DFT results

- LiYb4AuO8 (No. 65): r²SCAN shifted to the HSE06 gap RI (long-wavelength limit) 2.03, ion-clamped dielectric constant 4.14, refractive index n (λ = 589 nm) 2.08, optical anisotropy Δn in the long-wavelength limit 0.134, birefringence Δn at 589 nm 0.142, Abbe number (νd) 32
- molybdic oxide (MoO3) (No. 7): HSE calculated bandgap 2.39 eV; vs experiment: MoO3 (Pnma): optical gap = 3.05 eV (direct edge, optical spectra)